r2SCAN run on Ca5MgIn4 (P4/mmm) finished: maximum ρλ over the transport axes = 19.8 ×10⁻¹⁶ Ω m²
r2SCAN run on Zn6Sb (P4/mmm) finished: maximum ρλ over the transport axes = 9.65 ×10⁻¹⁶ Ω m²
r2SCAN run on TiMnPt2Ga2 (P-3m1) finished: maximum ρλ over the transport axes = 12.1 ×10⁻¹⁶ Ω m², spin polarization P of the electric current = 13 %
r2SCAN run on NiGaGe (R-3m) finished: maximum ρλ over the transport axes = 10.9 ×10⁻¹⁶ Ω m²
r2SCAN run on ErNi2Al3 (P6/mmm) finished: maximum ρλ over the transport axes = 19.8 ×10⁻¹⁶ Ω m²
r2SCAN run on BaNi4As2 (R-3m) finished: maximum ρλ over the transport axes = 81.8 ×10⁻¹⁶ Ω m²
r2SCAN run on Sc2TiZn (P4/mmm) finished: maximum ρλ over the transport axes = 42.3 ×10⁻¹⁶ Ω m²
r2SCAN run on La4AgZn3 (P4/mmm) finished: maximum ρλ over the transport axes = 30.7 ×10⁻¹⁶ Ω m², spin polarization P of the electric current = -6 %